We ran r2SCAN+rVV10 on an ultrathin sheet of SnGeTe$_2$ (#26) (layer count 1) and found that its cleavage energy is 0.46 J/m2.

We ran SCAN+rVV10 on $\mathrm{Ga_{Sn}}$ in MgAg$_2$SnTe$_4$ (#82) (1/5 substitution) (remark: doubtful: it includes the strain energy of another functional's geometry) and found that its substitution energy is -0.14 eV.

When $\mathrm{V_{Sr}}$[0] in Sr$_2$AgCu$_3$Sb$_4$ (#115) (40-atom simulation cell) is calculated with r²SCAN, the average outward displacement of the defect's nearest neighbors is -0.018 Å and the largest displacement of a host atom is 0.050 Å.

When ScAgGe (#189) is calculated with optB86b-vdW, the electronic density of states near the Fermi level (within about 0.4 eV) is 0.259 states/eV per atom.

When the (11-20) surface of Mg2NiO3 (P-3m1) (4.5 Å film) is calculated with r2SCAN+rVV10, the ionization potential (IP) is 3.25 eV.

When a Cu$_3$Nb$_2$O$_8$(001) slab (#2) (11.5 Å thick layer) is calculated with HSE (remark: not the ground state), the E$_{surf}$ is 0.84 J/m2.

When Sc$_2$S (#129) is calculated with r²SCAN, the unit-cell parameter a is 3.662 Å and the unit-cell parameter c is 9.176 Å.

We ran PBEsol+DMFT on MgVGe (#129) and found that its maximum dynamically screened moment of a d shell in the paramagnetic state is 0.306 Bohr magnetons, its max. instantaneous d moment is 1.918 Bohr magnetons and its mass enhancement factor is 1.360.

When a Ti$_3$MoPt(010) slab (#63) (7.9 Å thick layer) is calculated with HSE, the electronic density of states near the Fermi level (within about 0.2 eV) is 0.749 states/eV per atom.

We ran r2SCAN+rVV10 on a Ga$_2$Al$_2$BAs$_5$(11-20) slab (#160) (7.8 Å thick layer) and found that its E$_{surf}$ is 0.78 J/m2.

We ran HSE on FrRbCu$_2$Te$_2$ (#8) and found that its theoretical band gap is 1.22 eV.

When a SiGe(010) slab (#8) (7.9-Å-thick slab passivated with hydrogen) is calculated with HSE06@PBE, the ionization potential (IP) is 4.92 eV.